First-principles data

## non-crystalline In–Ga–Zn oxide with [In]:[Ga]:[Zn] = 1:3:2, Zn atom (bonded to 4 O; to 5 O without the defect; 2.32 Å from the defect) at an O vacancy holding one H (charge -1; as H on metal; the missing O was bonded to 1 In, 1 Ga and 2 Zn; nearest metals Zn at 1.4 Å, Ga at 1.6 Å, Zn at 2.3 Å, In at 2.4 Å and Ga at 3.4 Å)
HSE06 on r²SCAN geometries results
remark: such values missed their lab check; a learned potential made the glass; it may ionize in a larger cell; metals trap two of the electrons, and in HSE06 such forms are almost never as stable as charge +1
⁶⁷Zn quadrupolar coupling constant C_Q: 27.8 MHz

## amorphous HfO2 with 6.7 OH per nm², reaction O-H* + Ru(EtCp)2 → O-Ru(EtCp)* + EtCpH (Ru(EtCp)2 = bis(ethylcyclopentadienyl)ruthenium) at a full inhibitor layer of trimethoxy(propyl)silane (bound by Si(nPr)(OMe)3 + H* → SiC5H13O2* + CH4O; 2.5 per nm²), less one molecule per cell,, 1.19 nm² cell
HSE06-D3(BJ)//r²SCAN+rVV10 results
remark: not checked against measurements; a surface atom is drawn up, over an unknown barrier; an unconfirmed saddle; one patch of a glass that a learned potential made
apparent activation energy relative to the separated reactants: 2.47 eV
activation barrier from the adsorbed state: 3.59 eV
change in transition-state energy on inhibition, inhibited minus uninhibited, most favourable site on each surface: 1.74 eV

## gas-phase dissociation ReO2(NMe2)⁺ → ReO2 + NMe2⁺
ωB97M-V//ωB97X-D3(BJ) results
remark: not checked against measurements; a ground state's spin is unsure; the ion is taken intact, though it has a lower isomer
D(0 K): 4.80 eV

## non-crystalline In–Ga–Zn oxide with [In]:[Ga]:[Zn] = 2:2:1, H atom (neighbours Ga at 1.82 Å (which has 4 O), In at 1.86 Å (5 O); nearest O at 2.20 and 2.41 Å) at interstitial H (charge -1; as H on metal; nearest metals Ga at 1.8 Å, In at 1.9 Å, Ga at 2.8 Å, In at 3.1 Å and In at 3.3 Å)
r²SCAN results
remark: such values missed their lab check, which had only other elements; a learned potential made the glass; usually not the lowest form at this charge
C_Q (e²qQ/h) of ²H: 0.042 MHz
EFG asymmetry parameter η: 0.52